compound; case; theory; remark; core-level C 1s binding-energy shift (relative to C bonded to 3 H and O in gaseous SiPh(OMe)3) [eV]
SiO2 (amorphous, 4.1 surface OH per nm²); "C atom (in C7H8OSi; bonded to 3 H and O) of the adsorbed product of the step O-H* + O-SiPh(OMe)2* → (O)2SiPh(OMe)* + MeOH (earlier: SiPh(OMe)3 binds at O-H and loses OMe as MeOH), adsorption density 0.69 nm⁻²"; PBEsol ΔSCF on r2SCAN+rVV10 geometries; "not checked against measurements; one small patch, and a learned potential made the glass; the surface is metastable, as it has a lower form; the product may have lower forms"; 0.13